First-principles data

Formula & Case & Theory & Remark & O 1s binding energy shift in the initial-state approximation, relative to the O mean in the pristine film [eV] & O 1s binding energy shift in the initial-state approximation, relative to the same atom without the defect [eV] \\
\hline
a-InGaO (In:Ga = 2:1) & O atom (neighbours Ga at 1.84 Å (which has 4 O), Ga at 1.89 Å (4 O), In at 2.18 Å (5 O); 3.05 Å from the defect) at an O vacancy holding one H (charge -1; as H on metal; the missing O was bonded to 1 In and 2 Ga; nearest metals In at 1.5 Å, Ga at 2.1 Å, Ga at 2.1 Å, In at 3.2 Å and Ga at 3.4 Å) & r²SCAN & not checked against measurements; a learned potential made the glass; the structure isn't a minimum in HSE06; it may ionize in a larger cell; metals trap two of the electrons, and in HSE06 such forms are almost never as stable as charge +1; without the cell's charged background, about 0.2 eV higher per unit of positive charge; with the core hole its sign may differ & 0.32 & -0.55 \\
amorphous In-Ga-Zn-O (In:Ga:Zn = 2:3:1) & O atom (bonded to 2 Ga and 1 Zn; 2.74 Å from the defect) at an O vacancy holding one H (charge -1; as H on metal; the missing O was bonded to 3 In; nearest metals In at 1.8 Å, In at 2.3 Å, In at 2.5 Å, Zn at 2.9 Å and Ga at 3.0 Å) & r²SCAN & not checked against measurements; a learned potential made the glass; metals trap two of the electrons, and in HSE06 such forms are almost never as stable as charge +1; without the cell's charged background, about 0.2 eV higher per unit of positive charge; with the core hole its sign may differ & -0.78 & -0.26 \\